Relaxed structures from a DFT study of Hf on Si's site near the interface of HfO2 on Si(001)

They can include metastable forms and reference structures, such as a clean host or a free molecule. Learned potentials proposed many of the starting structures, and made any amorphous part.

A periodic cell (H8Hf79O180Si207, charge +2), relaxed in HSE06:
474
Lattice="10.8885 10.8885 0 -10.8885 10.8885 0 -0.3885 -0.5417 31.6355" pbc="T T T"
O 1.336 9.376 0.187
Si 5.26 10.622 0.243
O 1.123 15.051 0.216
O 1.284 20.137 0.202
O 1.179 4.14 0.347
Si -3.226 8.425 0.391
Si 0.157 10.492 0.406
Si -5.435 10.807 0.446
Si 0.086 21.221 0.403
Si 2.366 13.988 0.501
Si 2.38 3.059 0.569
Si -0.046 5.182 0.683
Si 2.373 8.221 0.704
Si 7.44 14.045 0.725
Si 5.841 15.853 0.712
Si 2.449 19.108 0.715
Si -3.384 14.102 0.823
Si 0.067 16.152 0.768
Si -4.915 15.981 0.884
Si 1.181 1.252 1.713
Si -1.54 9.487 1.718
Si 6.503 12.135 1.706
Si 1.253 12.209 1.666
Si -1.607 4.008 1.933
Si 4.002 4.138 1.949
Si -4.18 6.801 1.869
Si 3.939 9.494 1.852
Si -6.91 9.553 1.852
Si -4.3 12.26 1.928
Si 3.977 14.967 1.891
Si -1.585 20.176 1.873
Si 1.124 6.747 1.976
Si -1.529 14.956 2.003
Si 1.261 17.649 2.069
Si -3.856 17.826 2.072
Si 7.956 10.816 3.08
Si -0.179 2.588 3.154
Si -5.584 8.137 3.211
Si -0.254 8.155 3.223
Si 5.346 8.155 3.198
Si -8.324 10.89 3.184
Si -2.829 10.875 3.156
Si 2.57 10.894 3.169
Si -0.101 13.488 3.173
Si 5.233 13.482 3.208
Si -2.843 5.47 3.288
Si 2.589 5.458 3.279
Si -5.644 13.58 3.322
Si 2.662 16.282 3.324
Si -0.187 18.982 3.329
Si -2.786 16.308 3.454
Si 1.2 4.002 4.525
Si -4.204 9.512 4.531
Si 1.179 9.52 4.519
Si 9.347 12.145 4.516
Si 6.625 14.915 4.525
Si -6.922 6.804 4.634
Si 3.971 6.805 4.596
Si 6.665 9.517 4.572
Si -7.01 12.212 4.631
Si -1.49 12.195 4.568
Si 3.897 12.192 4.614
Si 1.234 14.89 4.571
Si 1.217 20.411 4.583
Si -1.506 6.794 4.654
Si -4.245 14.918 4.669
Si -1.444 17.653 4.779
Si -0.121 5.39 5.919
Si 2.557 8.163 5.9
Si -5.582 10.843 5.918
Si -0.153 10.842 5.941
Si 5.292 10.847 5.943
Si 10.701 10.838 5.931
Si 8.001 13.551 5.878
Si 5.304 16.275 5.945
Si 2.528 2.694 5.96
Si 5.282 5.422 5.981
Si -2.891 8.161 5.952
Si 8.003 8.165 5.977
Si -2.848 13.543 5.958
Si 2.562 13.559 5.97
Si -0.071 16.245 6.01
Si 2.564 19.029 5.954
Si -1.512 4.027 7.241
Si 1.167 1.324 7.289
Si 3.908 4.049 7.32
Si -4.235 6.773 7.285
Si 1.229 6.763 7.283
Si 6.648 6.791 7.315
Si -6.949 9.495 7.285
Si -1.52 9.495 7.314
Si 3.921 9.489 7.282
Si 9.368 9.497 7.337
Si -4.233 12.192 7.308
Si 1.191 12.206 7.305
Si 6.653 12.215 7.291
Si -1.495 14.913 7.312
Si 3.926 14.935 7.317
Si 1.247 17.649 7.348
Si -0.176 2.693 8.643
Si -2.856 5.407 8.603
Si -5.611 8.115 8.646
Si -0.155 8.116 8.648
Si 2.567 10.849 8.633
Si -8.33 10.853 8.615
Si -2.859 16.305 8.63
Si 2.563 5.415 8.686
Si 5.264 8.13 8.657
Si -2.882 10.84 8.689
Si 7.999 10.86 8.682
Si -5.6 13.565 8.658
Si -0.152 13.563 8.676
Si 5.293 13.567 8.664
Si 2.591 16.288 8.712
Si -0.159 19.006 8.675
Si -1.519 1.346 10.015
Si 1.184 4.036 10.023
Si -4.215 4.074 9.972
Si -1.515 6.74 10.002
Si -6.931 6.767 10.049
Si 3.941 6.767 10.039
Si -9.664 9.495 9.991
Si -4.272 9.47 10.022
Si 1.221 9.486 9.986
Si 6.611 9.487 10.023
Si -6.995 12.201 9.998
Si -1.515 12.22 10.026
Si 3.902 12.201 10.007
Si 1.198 14.921 10.047
Si -4.223 14.96 9.977
Si -1.52 17.635 10.029
Si -0.126 -0.016 11.334
Si -2.866 2.742 11.345
Si -2.926 8.066 11.349
Si -0.122 10.859 11.342
Si -2.863 13.628 11.345
Si 2.547 2.665 11.381
Si -5.566 5.383 11.382
Si -0.16 5.399 11.396
Si 5.31 5.385 11.376
Si -8.316 8.141 11.365
Si 2.568 8.141 11.366
Si 7.954 8.081 11.357
Si -5.656 10.839 11.369
Si 5.237 10.845 11.382
Si 2.556 13.548 11.398
Si -0.155 16.289 11.41
Si -1.527 9.472 12.578
Si 9.359 9.485 12.578
Si -4.305 12.305 12.611
Si 6.587 12.308 12.623
Si 3.938 4.018 12.709
Si 1.247 6.755 12.713
Si 3.947 14.906 12.717
Si 1.252 17.651 12.722
Si 1.198 1.317 12.781
Si -1.519 4.052 12.783
Si -4.247 6.716 12.799
Si 6.632 6.72 12.797
Si -7 9.478 12.78
Si 3.89 9.478 12.783
Si 1.202 12.197 12.789
Si -1.518 14.94 12.791
Si -2.9 10.916 13.787
Si 7.99 10.921 13.801
Si -0.193 8.129 13.946
Si -0.192 19.034 13.946
Si 2.644 5.396 14.08
Si -5.661 8.073 14.124
Si 5.225 8.073 14.13
Si -5.614 13.574 14.116
Si 5.275 13.572 14.13
Si 2.652 16.285 14.086
Si -0.126 2.718 14.154
Si -2.884 5.358 14.199
Si 2.55 10.847 14.188
Si -8.343 10.852 14.178
Si -0.123 13.601 14.16
Si -2.889 16.252 14.2
Si -4.211 9.587 15.134
Si 6.678 9.585 15.144
Si -1.646 1.316 15.283
Si -1.653 12.197 15.277
Si -1.418 6.757 15.398
Si -9.77 9.422 15.415
Si 1.125 9.403 15.407
Si -1.417 17.656 15.393
Si 1.301 4.086 15.499
Si -6.928 12.189 15.536
Si 1.309 14.972 15.505
Si -4.292 4.017 15.591
Si -6.96 6.713 15.614
Si 3.922 6.707 15.61
Si 3.965 12.184 15.557
Si -4.299 14.906 15.589
Si -2.779 8.338 16.414
Si 8.12 8.346 16.425
Si -0.56 10.588 16.526
Si 1.988 7.603 16.636
Si 10.326 10.607 16.556
Si 1.986 18.5 16.623
Si 0.332 5.857 16.708
Si -5.345 10.87 16.723
Si 5.553 10.866 16.744
Si 0.334 16.751 16.697
Si -3.215 13.168 16.758
Si 7.681 13.171 16.762
Si 2.9 2.954 16.863
Si 2.916 13.851 16.882
Si 5.123 5.188 17.089
Si 5.145 16.087 17.091
O -1.705 9.476 17.179
O 9.175 9.497 17.196
O 6.997 7.643 17.325
O -3.905 7.662 17.328
O -4.26 11.987 17.299
O 6.642 11.985 17.308
O 4.008 4.012 17.535
O 4.035 14.904 17.555
O -5.9 9.898 17.944
H -2.509 13.706 17.944
O -0.314 0.443 18.018
H -2.51 2.823 17.954
H 2.201 8.036 18.035
O 5.002 9.892 17.967
O -0.282 11.295 17.989
H 2.177 18.933 18.024
O 2.309 2.293 18.231
O -0.039 5.418 18.218
O -0.029 16.313 18.207
O 2.36 13.221 18.286
O -5.159 5.755 18.52
O 5.697 5.76 18.517
Hf -4.931 7.999 19.018
Hf 5.955 7.997 18.998
Hf -1.642 10.206 19.27
Hf 9.198 10.268 19.291
O -3.175 8.98 19.407
O 7.682 9.012 19.394
Hf 0.983 12.287 19.432
Hf 0.992 1.421 19.453
O -7.012 7.887 19.549
O -9.239 10.319 19.521
O 1.672 10.301 19.54
O 3.9 7.896 19.602
Hf -7.245 9.993 19.669
Hf 3.677 10.011 19.715
O -0.302 2.867 19.816
O -2.792 11.762 19.834
O -0.331 13.726 19.763
O -2.316 17.048 19.843
O -2.33 6.157 19.856
O 8.07 11.821 19.896
O -6.542 11.936 19.931
O 4.316 11.964 19.947
Hf -0.784 15.754 19.948
Hf -0.788 4.872 19.964
O -4.912 13.938 19.971
O 5.944 13.909 20.067
Hf 3.91 14.064 20.199
O -0.782 8.736 20.312
Hf -6.894 14.048 20.292
O -0.814 19.675 20.296
Hf -4.088 4.956 20.448
Hf -4.067 15.846 20.43
O 2.523 4.556 20.547
O 2.453 15.466 20.468
O -2.399 3.79 20.65
O -5.43 9.676 20.576
O 5.468 9.752 20.649
O -2.391 14.676 20.645
O -4.392 7.13 20.738
O 6.499 7.124 20.704
O -0.406 11.265 20.734
Hf -4.625 11.675 20.706
O -0.412 0.408 20.771
Hf 6.233 11.801 20.795
O 4.782 15.959 21.043
O 4.834 5.05 21.127
Hf -2.519 7.829 21.144
O -8.754 12.893 21.072
O 2.056 12.875 21.059
Hf 3.28 17.499 21.092
Hf -2.544 18.765 21.125
Hf 3.363 6.633 21.178
Hf -1.69 12.893 21.334
Hf -1.694 2.029 21.39
O 0.344 5.316 21.536
Hf -10.063 9.607 21.458
Hf 0.855 9.596 21.463
O 0.32 16.184 21.537
O 1.534 7.661 21.619
O -7.972 10.078 21.6
O 2.935 10.091 21.637
O 1.48 18.557 21.55
O -3.338 9.934 21.873
O 7.598 9.964 21.878
O -3.633 12.8 22.098
O 7.298 12.844 22.216
O 3.973 13.813 22.244
Hf 1.626 3.851 22.289
O -6.515 7.639 22.303
O -6.667 13.69 22.322
Hf 1.632 14.715 22.27
O -1.756 6.364 22.429
O 4.428 7.692 22.355
O -1.76 17.314 22.393
O -4.023 4.95 22.503
O -0.248 13.732 22.526
O -3.979 15.851 22.501
O -0.233 2.864 22.563
O -5.678 11.27 22.592
Hf -5.228 9.056 22.718
O 5.198 11.409 22.657
Hf -7.723 11.754 22.721
Hf 3.144 11.788 22.741
Hf 5.669 9.176 22.766
O -0.705 8.763 22.87
O 2.981 16.355 22.916
O -0.697 19.682 22.855
O 3.09 5.396 22.995
Hf 0.156 6.794 23.013
Hf 0.142 17.693 22.981
O -3.48 7.978 23.215
O 7.391 8.024 23.214
O -9.813 10.697 23.247
O 1.058 10.697 23.226
Hf 4.963 15.461 23.207
O -1.642 11.646 23.276
Hf -5.821 15.413 23.277
O 9.255 11.695 23.391
O 2.045 2.298 23.661
Hf -2.297 9.783 23.668
Hf 8.608 9.815 23.68
O 1.983 13.187 23.702
Hf -4.297 12.324 23.92
Hf -3.074 6.018 24.015
Hf -3.066 16.989 23.968
Hf 0.214 1.53 24.089
O 0.871 5.072 24.072
Hf 0.157 12.409 24.062
Hf 6.717 12.407 24.114
O 0.822 15.964 24.071
O 1.611 18.654 24.328
O 1.652 7.708 24.381
O -4.279 10.347 24.425
O 6.66 10.387 24.406
O -7.609 10.597 24.439
O 5.866 14.151 24.429
O -5.182 6.014 24.511
O 5.728 6.017 24.529
O 3.265 10.651 24.479
O -4.6 14.191 24.542
O -5.956 8.579 24.736
O -0.967 6.671 24.844
O 4.949 8.613 24.773
O -0.965 17.625 24.836
Hf 2.572 16.917 24.934
Hf 2.631 5.975 24.996
O -2.272 15.364 24.993
O 3.621 15.188 25.072
O 3.76 4.206 25.172
O -2.352 4.449 25.228
Hf -9.258 9.617 25.224
Hf 1.615 9.589 25.234
O -5.919 12.288 25.415
O -2.95 12.29 25.549
O 0.249 2.901 25.56
O 5.1 12.221 25.613
O 0.058 13.759 25.605
O -2.063 9.631 25.656
O 8.827 9.663 25.684
O 0.697 11.319 25.745
Hf -0.364 4.852 25.792
O -3.274 7.07 25.828
Hf -6.102 10.296 25.812
O -10.161 11.336 25.799
O 7.95 12.445 25.769
Hf -0.429 15.759 25.763
Hf 4.711 10.284 25.909
O -3.243 17.93 25.864
Hf -5.247 7.269 26.096
Hf 5.678 7.305 26.124
Hf 4.383 13.928 26.346
Hf -3.237 14.105 26.315
O 3.688 6.798 26.535
O -7.278 6.867 26.494
Hf -1.508 7.798 26.537
Hf -6.556 13.824 26.516
O 1.379 16.56 26.543
Hf -1.498 18.745 26.545
O 1.432 5.686 26.591
O 0.273 8.785 26.7
O -7.826 9.531 26.74
O 0.354 19.642 26.73
O 2.966 9.516 26.759
Hf -3.096 3.329 26.863
O -4.962 4.226 26.893
O -4.688 9.247 27.017
O -4.922 15.058 26.989
O 6.17 9.219 27.065
Hf -2.919 10.793 27.206
Hf 7.981 10.783 27.322
Hf 0.471 12.662 27.32
O 2.48 13.589 27.291
Hf 0.445 1.87 27.371
O 2.485 2.759 27.408
O -1.119 3.444 27.371
O -1.52 14.498 27.356
O -1.012 6.045 27.508
O -0.982 16.974 27.531
O -1.13 11.422 27.813
O -3.863 12.677 27.817
O -1.088 0.561 27.878
O 4.431 11.203 27.925
O -6.416 11.353 27.858
O 7.054 12.624 28.027
O 6.037 6.737 28.15
O -4.825 6.789 28.133
Hf 2.263 17.571 28.093
Hf 2.418 6.786 28.204
O -2.07 8.921 28.183
O 8.933 9.009 28.169
O 1.35 11.132 28.511
O -9.461 11.166 28.549
O -3.089 4.383 28.735
Hf -0.164 9.739 28.678
Hf -7.765 9.98 28.7
O 4.677 13.872 28.722
O 3.617 16.214 28.684
Hf -0.073 20.661 28.667
Hf 3.031 9.971 28.809
Hf -5.064 4.924 28.871
O 3.684 5.344 28.906
O -6.177 13.907 28.869
O 0.422 13.943 28.925
Hf -5.171 15.808 28.863
Hf -0.817 4.699 29.031
O 4.105 8.305 29.021
O -9.21 8.508 28.968
O 1.506 8.511 28.993
Hf -0.85 15.574 28.963
O 0.483 3.033 29.118
O -3.914 10.536 29.114
Hf 2.461 14.539 29.084
Hf 2.417 3.679 29.223
O 1.201 5.436 29.198
Hf -4.45 8.548 29.152
O 6.855 10.473 29.167
Hf -5.215 12.093 29.213
Hf 5.566 12.078 29.241
O 1.141 16.28 29.196
Hf 6.186 8.541 29.269
O -6.414 8.667 29.3
O -3.057 15.641 29.436
O -3.226 18.365 30.206
O -3.377 7.424 30.496
O 10.197 10.157 30.533
O -0.699 10.251 30.529
O 4.213 10.868 30.535
O -6.285 11.056 30.712
O 2.676 13.362 30.675
O -5.524 4.843 30.789
O -8.163 13.347 30.766
O -1.113 5.12 30.941
H 7.291 13.236 30.875
O -5.153 16.018 30.945
H -3.592 13.251 30.972
O -1.082 16.24 31.047
Hf -3.098 16.771 31.098
H 2.616 7.007 31.17
O 5.758 8.916 31.229
H 2.674 17.865 31.191
O -4.718 9.112 31.617

A periodic cell (H8Hf79O180Si207, charge +1, net moment 1 μB), relaxed in HSE06:
474
Lattice="10.8885 10.8885 0 -10.8885 10.8885 0 -0.3885 -0.5417 31.6355" pbc="T T T"
O 1.32 9.369 0.189
O 1.113 15.056 0.22
O 1.321 20.166 0.18
O 1.177 4.14 0.315
Si 5.247 10.623 0.252
Si -3.232 8.411 0.389
Si 0.147 10.49 0.414
Si -5.469 10.772 0.423
Si 0.124 21.259 0.425
Si 2.355 13.993 0.504
Si 2.367 3.042 0.568
Si -0.043 5.175 0.679
Si 2.365 8.219 0.706
Si 7.434 14.038 0.727
Si 5.835 15.844 0.72
Si 2.44 19.103 0.711
Si -3.42 14.076 0.792
Si 0.05 16.154 0.777
Si -4.974 15.922 0.876
Si 1.197 1.259 1.694
Si -1.552 9.48 1.717
Si 6.513 12.121 1.71
Si 1.247 12.207 1.668
Si -1.544 20.192 1.768
Si -1.602 3.997 1.929
Si 3.972 4.101 1.917
Si -4.183 6.794 1.873
Si -6.919 9.535 1.859
Si 3.935 9.482 1.858
Si -4.325 12.236 1.9
Si 3.97 14.962 1.896
Si 1.125 6.736 1.977
Si -1.558 14.94 1.983
Si -3.952 17.703 2.021
Si 1.245 17.655 2.072
Si 8.004 10.795 3.043
Si -0.17 2.58 3.149
Si -2.849 10.867 3.144
Si -5.585 8.129 3.216
Si -0.258 8.146 3.218
Si 5.348 8.121 3.182
Si -8.324 10.893 3.182
Si 2.566 10.888 3.167
Si -0.12 13.487 3.159
Si 5.234 13.473 3.203
Si 2.595 5.443 3.27
Si -2.84 5.461 3.284
Si -5.654 13.567 3.305
Si 2.652 16.286 3.318
Si -0.198 19.021 3.297
Si -2.813 16.286 3.44
Si 1.2 3.998 4.518
Si -4.208 9.507 4.533
Si 1.173 9.514 4.515
Si 6.681 9.503 4.524
Si 9.34 12.139 4.499
Si 6.625 14.908 4.521
Si -6.928 6.8 4.635
Si 3.965 6.799 4.586
Si -7.008 12.206 4.627
Si -1.504 12.19 4.557
Si 3.897 12.185 4.609
Si 1.222 14.889 4.558
Si 1.215 20.401 4.571
Si -1.507 6.787 4.653
Si -4.246 14.899 4.66
Si -1.451 17.657 4.724
Si -0.12 5.383 5.916
Si -2.892 8.156 5.949
Si 2.553 8.153 5.894
Si -5.584 10.839 5.919
Si -0.162 10.838 5.931
Si 5.307 10.829 5.913
Si 10.702 10.838 5.917
Si 8.008 13.546 5.87
Si 5.302 16.271 5.939
Si 2.528 2.689 5.955
Si 5.278 5.41 5.968
Si 8.003 8.155 5.951
Si -2.859 13.532 5.958
Si 2.556 13.556 5.957
Si -0.086 16.256 5.982
Si 2.563 19.034 5.95
Si -1.515 4.025 7.238
Si 1.163 1.32 7.281
Si 3.906 4.045 7.314
Si -4.238 6.77 7.282
Si 1.226 6.76 7.28
Si 6.648 6.785 7.295
Si -6.949 9.49 7.285
Si -1.523 9.492 7.311
Si 3.925 9.484 7.263
Si 9.366 9.491 7.315
Si -4.234 12.183 7.312
Si 1.186 12.203 7.293
Si 6.653 12.206 7.273
Si -1.499 14.915 7.295
Si 3.921 14.931 7.307
Si 1.24 17.646 7.332
Si -0.175 2.69 8.637
Si -2.857 5.405 8.599
Si -5.61 8.114 8.646
Si -0.157 8.114 8.644
Si 5.265 8.124 8.643
Si 2.568 10.845 8.617
Si -8.332 10.852 8.611
Si 5.292 13.56 8.647
Si -2.862 16.303 8.618
Si 2.563 5.411 8.682
Si -2.883 10.835 8.691
Si 8 10.853 8.667
Si -5.603 13.562 8.655
Si -0.155 13.566 8.663
Si 2.585 16.288 8.7
Si -0.162 19.005 8.662
Si -1.521 1.342 10.005
Si 1.183 4.034 10.019
Si -4.22 4.07 9.961
Si -1.519 6.74 9.999
Si -6.935 6.764 10.041
Si 3.942 6.766 10.031
Si -9.667 9.492 9.983
Si -4.273 9.468 10.025
Si 1.222 9.486 9.978
Si 6.611 9.484 10.009
Si -6.997 12.198 9.995
Si -1.514 12.222 10.02
Si 3.9 12.2 9.994
Si 1.195 14.92 10.038
Si -4.223 14.958 9.972
Si -1.522 17.634 10.018
Si -0.126 -0.017 11.328
Si -2.868 2.74 11.335
Si -2.927 8.065 11.35
Si 7.954 8.081 11.347
Si -0.122 10.86 11.336
Si -2.862 13.629 11.343
Si 2.548 2.665 11.378
Si -5.569 5.38 11.375
Si -0.163 5.399 11.388
Si 5.31 5.385 11.372
Si -8.317 8.141 11.359
Si 2.568 8.14 11.358
Si -5.655 10.842 11.369
Si 5.237 10.847 11.367
Si 2.555 13.547 11.388
Si -0.158 16.29 11.403
Si -1.529 9.474 12.577
Si 9.357 9.486 12.573
Si -4.304 12.308 12.614
Si 6.586 12.308 12.615
Si 3.94 4.016 12.708
Si 1.244 6.754 12.705
Si 3.944 14.904 12.712
Si 1.25 17.651 12.716
Si 1.199 1.316 12.777
Si -1.523 4.052 12.773
Si -4.25 6.714 12.795
Si 6.634 6.722 12.791
Si -7 9.478 12.776
Si 3.89 9.484 12.77
Si 1.201 12.2 12.783
Si -1.521 14.944 12.788
Si -2.904 10.914 13.792
Si 7.989 10.924 13.797
Si -0.194 8.13 13.941
Si -0.19 19.037 13.942
Si -0.128 2.721 14.144
Si 2.639 5.394 14.071
Si -5.663 8.071 14.123
Si 5.227 8.084 14.116
Si -5.606 13.583 14.123
Si 5.272 13.571 14.124
Si 2.648 16.284 14.082
Si -2.885 5.357 14.194
Si 2.551 10.849 14.181
Si -8.336 10.856 14.177
Si -0.125 13.603 14.154
Si -2.89 16.257 14.202
Si -4.216 9.582 15.142
Si 6.678 9.591 15.142
Si -1.643 1.319 15.278
Si -1.659 12.206 15.274
Si -1.418 6.756 15.395
Si -9.765 9.426 15.409
Si 1.123 9.408 15.402
Si -1.415 17.663 15.391
Si 1.297 4.082 15.494
Si -6.918 12.191 15.54
Si 1.305 14.974 15.505
Si -4.294 4.016 15.586
Si -6.963 6.711 15.612
Si 3.916 6.721 15.583
Si 3.962 12.185 15.555
Si -4.302 14.926 15.606
Si -2.777 8.335 16.417
Si 8.132 8.363 16.422
Si -0.56 10.597 16.517
Si 1.988 7.608 16.626
Si 10.341 10.62 16.554
Si 1.984 18.502 16.619
Si 0.335 5.858 16.702
Si -5.337 10.87 16.739
Si 5.552 10.871 16.744
Si 0.332 16.753 16.699
Si -3.214 13.181 16.764
Si 7.682 13.173 16.757
Si 2.905 2.96 16.858
Si 2.909 13.85 16.882
Si 5.103 5.233 17.084
Si 5.141 16.082 17.089
O -1.7 9.477 17.176
O 9.188 9.513 17.193
O 7.014 7.675 17.333
O -4.245 11.985 17.294
O 6.643 11.989 17.308
O -3.882 7.662 17.357
O 3.981 4.059 17.492
O 4.032 14.901 17.555
H -2.509 2.828 17.949
H -2.491 13.707 17.944
O -0.293 0.455 18.017
H 2.216 8.032 18.026
O -5.879 9.904 17.977
O 4.999 9.904 17.975
O -0.279 11.301 17.983
H 2.178 18.94 18.018
O 2.349 2.272 18.229
O -0.032 5.42 18.216
O -0.03 16.315 18.211
O 2.348 13.219 18.283
O -5.162 5.75 18.519
O 5.635 5.867 18.5
Hf -4.938 7.968 19.033
Hf 5.948 8.03 18.992
Hf -1.627 10.201 19.256
Hf 9.209 10.287 19.287
O -3.203 9.021 19.436
O 7.685 9.045 19.397
Hf 0.972 12.299 19.439
Hf 1.02 1.432 19.461
O -7.028 7.867 19.549
O -9.219 10.325 19.525
O 1.664 10.311 19.547
O 3.889 7.926 19.627
Hf -7.238 9.987 19.686
Hf 3.669 10.028 19.73
O -0.276 2.876 19.822
O -2.777 11.756 19.833
O -0.349 13.736 19.767
O -4.929 14.181 19.764
O -2.312 17.083 19.837
O -2.31 6.163 19.86
O 8.083 11.838 19.903
Hf -0.769 4.874 19.965
O -6.42 11.901 20
O 4.319 11.979 19.959
Hf -0.797 15.771 19.955
O 5.951 13.908 20.084
Hf 3.912 14.069 20.217
O -0.782 8.73 20.298
Hf -6.805 14.053 20.322
O -0.808 19.693 20.297
Hf -4.073 15.905 20.435
O 2.563 4.521 20.549
Hf -4.079 4.946 20.466
O 2.448 15.473 20.471
O -5.467 9.551 20.632
O -2.381 3.794 20.661
O -4.374 7.101 20.74
O 6.495 7.17 20.711
O 5.464 9.775 20.664
O -0.415 11.268 20.736
O -2.401 14.705 20.669
O -0.398 0.417 20.77
Hf -4.548 11.425 20.768
Hf 6.244 11.806 20.807
O 4.781 15.951 21.046
Hf -2.502 7.814 21.149
O -8.723 12.859 21.082
O 2.048 12.887 21.063
Hf 3.254 17.477 21.089
Hf -2.542 18.798 21.129
O 4.844 5.09 21.191
Hf 3.374 6.648 21.199
Hf -1.719 12.913 21.325
Hf -1.679 2.028 21.403
O 0.372 5.327 21.526
Hf -10.059 9.616 21.469
Hf 0.844 9.604 21.47
O 0.313 16.186 21.545
O 1.532 7.675 21.633
O -7.964 10.059 21.611
O 2.918 10.114 21.648
O 1.475 18.557 21.553
O -3.376 9.935 21.891
O 7.603 9.985 21.885
O -3.684 12.767 22.057
O 7.313 12.844 22.233
Hf 1.646 3.848 22.28
O -6.521 7.57 22.335
O -6.591 13.669 22.339
O 3.96 13.821 22.26
Hf 1.615 14.714 22.28
O -1.754 6.347 22.434
O 4.417 7.719 22.375
O -1.759 17.338 22.392
O -4.027 4.948 22.514
O -0.269 13.727 22.531
O -3.965 15.863 22.522
O -0.211 2.87 22.562
O -5.677 11.193 22.638
O 5.196 11.426 22.67
Hf -7.704 11.742 22.727
O -0.74 8.753 22.845
Hf -5.263 8.989 22.788
Hf 5.677 9.193 22.78
Hf 3.14 11.799 22.757
O 2.957 16.342 22.922
O -0.691 19.699 22.86
O 3.087 5.391 23.009
Hf 0.16 6.792 23.02
Hf 0.14 17.701 22.991
O -3.479 7.972 23.222
O 7.398 8.045 23.221
O -9.791 10.711 23.244
O 1.025 10.687 23.245
Hf 4.952 15.479 23.218
O -1.685 11.649 23.275
Hf -5.804 15.418 23.301
O 9.288 11.703 23.39
O 2.076 2.308 23.66
Hf -2.311 9.778 23.692
Hf 8.616 9.835 23.694
O 1.958 13.185 23.709
Hf -4.298 12.315 23.921
Hf -3.069 6.01 24.031
Hf -3.06 17.008 23.977
Hf 0.243 1.537 24.092
O 0.867 5.073 24.073
Hf 0.129 12.408 24.07
Hf 6.706 12.422 24.127
O 0.808 15.969 24.084
O 1.614 18.663 24.334
O 1.641 7.712 24.39
O 6.669 10.401 24.407
O 5.85 14.162 24.428
O -5.175 6.02 24.526
O 5.737 6.029 24.543
O -4.262 10.342 24.47
O -7.606 10.6 24.465
O 3.253 10.663 24.487
O -4.572 14.185 24.543
O -0.969 6.673 24.849
O -5.968 8.579 24.765
O 4.952 8.633 24.782
O -0.965 17.639 24.844
Hf 2.56 16.922 24.949
Hf 2.627 5.973 25.008
O -2.275 15.384 25.009
O 3.616 15.2 25.087
O 3.777 4.216 25.194
O -2.351 4.447 25.235
Hf 1.604 9.596 25.246
Hf -9.248 9.615 25.261
O -5.91 12.295 25.43
O 0.269 2.905 25.566
O 5.089 12.232 25.625
O -2.941 12.29 25.554
O 0.041 13.764 25.609
O -2.037 9.633 25.661
O 8.835 9.679 25.695
Hf -0.358 4.851 25.799
O -3.27 7.08 25.831
Hf -6.11 10.31 25.848
O -10.159 11.337 25.801
O 0.686 11.329 25.756
O 7.943 12.453 25.774
Hf -0.434 15.77 25.782
Hf 4.699 10.294 25.926
O -3.241 17.957 25.871
Hf -5.244 7.265 26.125
Hf 5.679 7.318 26.135
Hf -3.233 14.104 26.316
Hf 4.375 13.937 26.366
O 3.68 6.818 26.534
O -7.28 6.872 26.502
Hf -6.547 13.83 26.543
O 1.432 5.679 26.599
Hf -1.501 7.794 26.55
O 1.373 16.579 26.557
Hf -1.493 18.759 26.561
O 0.275 8.785 26.708
O 0.365 19.638 26.743
O -7.824 9.547 26.775
O 2.955 9.535 26.768
Hf -3.093 3.332 26.881
O -4.959 4.231 26.896
O -4.685 9.241 27.031
O -4.908 15.055 27.003
O 6.164 9.232 27.073
Hf -2.925 10.789 27.209
Hf 7.987 10.792 27.338
Hf 0.453 12.677 27.332
O 2.468 13.603 27.301
Hf 0.455 1.873 27.38
O 2.496 2.765 27.425
O -1.113 3.45 27.373
O -1.524 14.502 27.368
O -1.01 6.046 27.514
O -0.997 16.982 27.541
O -1.141 11.427 27.822
O -3.869 12.665 27.82
O -1.084 0.578 27.886
O 4.428 11.207 27.94
O -6.405 11.356 27.874
O 7.053 12.628 28.037
O 6.026 6.743 28.149
O -4.809 6.779 28.141
Hf 2.27 17.593 28.113
Hf 2.437 6.796 28.223
O -2.071 8.922 28.187
O 8.943 9.029 28.179
O 1.34 11.144 28.519
O -9.451 11.178 28.548
O -3.09 4.377 28.745
Hf -0.169 9.747 28.69
O 4.677 13.874 28.72
O 3.616 16.22 28.69
Hf -0.064 20.68 28.695
Hf -7.748 9.996 28.76
Hf 3.019 9.983 28.825
Hf -5.064 4.917 28.883
O 3.693 5.343 28.908
O -6.159 13.91 28.885
O 0.409 13.959 28.937
Hf -5.143 15.814 28.888
Hf -0.8 4.704 29.041
O 4.078 8.3 29.01
O -9.206 8.529 28.99
O 1.496 8.522 29.003
Hf -0.874 15.592 28.983
O 0.489 3.04 29.12
O -3.916 10.531 29.129
Hf 2.443 14.557 29.094
Hf 2.425 3.684 29.242
O 1.206 5.445 29.209
Hf -4.455 8.542 29.169
O 6.851 10.479 29.177
Hf -5.2 12.1 29.233
O 1.135 16.299 29.201
Hf 6.17 8.547 29.274
O -6.429 8.613 29.27
Hf 5.565 12.081 29.258
O -3.053 15.656 29.465
O -3.24 18.386 30.18
O -3.369 7.409 30.495
O 10.233 10.201 30.544
O -0.708 10.255 30.536
O 4.198 10.872 30.54
O -6.349 10.984 30.664
O 2.666 13.373 30.677
O -5.528 4.839 30.797
O -8.168 13.324 30.761
O -1.118 5.127 30.942
H -3.617 13.197 30.941
H 7.272 13.239 30.871
O -5.155 16.022 30.954
O -1.088 16.26 31.06
Hf -3.101 16.833 31.146
H 2.605 7.011 31.167
O 5.725 8.913 31.218
H 2.679 17.856 31.195
O -4.74 9.085 31.582
